Computed values

DFT-r2SCAN run on La6Ga2N in No. 12 finished: formation energy = -0.60 eV/atom
DFT-r2SCAN run on MgPdIn2 in No. 63 finished: bulk modulus = 70 GPa
DFT-r2SCAN run on Y2Sc3Ge4 in No. 62 finished: mean Bader charge (Y) = 1.62 e, mean Bader charge (Sc) = 1.49 e, mean Bader charge (Ge) = -1.93 e
DFT-r2SCAN run on Sr2SiS8O28 in No. 14 finished: elastic constant (C46) = -0.5 GPa